Simulation summary

HISS predicts that the GeV5(100) surface (space group Cmmm, orthorhombic) (10.3 Å thin film) has a computed band gap of 0.00 eV. r2SCAN meta-GGA gives the (101) surface of Mg2Pt (space group I4/mcm) (18.9 Å film) a surface energy of 1.22 J/m2.